DFT results

Q: What does N12 give for ZrPtNi4 in #216 (pressurized to 2.5 GPa)?
A: The electronic density of states near the Fermi level (within about 0.2 eV) is 0.984 states/eV per atom.